Calculated properties

crystal  space group  case  functional  remark  result
Cs2CaClI3  Immm  -  HSE06 hybrid DFT  -  calculated minimum direct energy gap 5.091 eV
In₄Al₂P₃SbAs₂  R3, no. 146  -  DFT (PBEsol)  -  average volume per atom 25.8 Å3/atom
Ni₂Ag₂In₅Bi  P3m1, no. 156  -  SevenNet-0 (machine-learned potential)  -  E_form -0.03 eV per atom
MgVI₄  -  neutral I on the vanadium site (I_V) in a sheet, calculated in a cell of 36 atoms  r²SCAN+D3(BJ)  -  net spin magnetic moment per cell 16 μ_B; max. atomic spin moment ms 2.801 μ_B
PtSe₂Br₂  -  neutral Se on the Br site (SeBr) in a sheet, calculated in a cell of 20 atoms  DFT (PBEsol)  doubtful  workfunction 5.71 eV
Hf₃ZrS₂Se₆  Pm, no. 6  2D slab, 1 monolayer  DFT-LDA  -  EA 5.35 eV
SrNb₆Sn₆  P6/mmm, no. 191  neutral Sr on the Sn site (SrSn) (site 3 of 3), calculated in a cell of 26 atoms  OFR2  -  density of states N(E) averaged over approximately EF ± 0.4 eV 0.568 states/eV per atom
SrMnIrP₂  I4̄m2, no. 119  -  DFT (PBEsol)  -  cell length a 3.937 Å; c-axis lattice parameter 11.17 Å; density 7.607 g/cc; mean distance to the closest neighbouring atom 2.473 Å; minimum atomic pair distance r_min 2.283 Å
BaMgPtGe₂(100) surface  I4̄m2, no. 119  4.4 Å thick  HSE03  doubtful  density of states N(E) averaged over approximately EF ± 0.2 eV 0.424 states/eV per atom
IrPdPtAgO₆  R3, no. 146  -  r²SCAN+D3(BJ)-ATM  -  average volume per atom 11.6 Å3/atom
SrAg₂In₅  -  (010) thin film, approximately 12 Å thick, indexed in the ordered unit cell, with Tl on the outermost In sites  HSE03  -  workfunction 3.81 eV
GaBi₃  Pm3̄m, no. 221  -  DFT-LDA  -  density of states N(E) averaged over approximately EF ± 0.4 eV 0.544 states/eV per atom
Y2Rh3GaGe4  P-4m2  neutral Rh vacancy (4-fold site), 30-atom cell  HSE06 hybrid DFT  -  density of states N(E) averaged over approximately EF ± 0.4 eV 0.351 states/eV per atom
Hf₆IrSb₂  P31m, no. 157  -  DFT (PBEsol)  -  density of states N(E) averaged over approximately EF ± 0.4 eV 0.625 states/eV per atom
HfAu₂In  Fm3̄m, no. 225  Cd replacing In (CdIn), 1/8 substitution  r²SCAN+SOC  -  density of states N(E) averaged over approximately EF ± 0.4 eV 0.273 states/eV per atom
SrCu2AsSb  P4/nmm  Bi substituting for Sb, 1 in 8  PBEsol+D3  doubtful: it includes the strain energy of another functional's geometry  substitutional energy 0.52 eV